DFT results

α-quartz silicon(IV) oxide, complex formed by a sodium interstitial and a sulfur dopant on an oxygen site
functional: HSE06
total magnetisation (charge state 0): 1 Bohr magnetons
total magnetisation (charge state -1): 0 Bohr magnetons

monoclinic HfO2 (space group P21/c), N on O's site next to S on O's site
functional: HSE06
remark: N_O–S_O(+5) may not be converged; a level of N_O–S_O may be missing
total magnetisation (charge state +5): 0 Bohr magnetons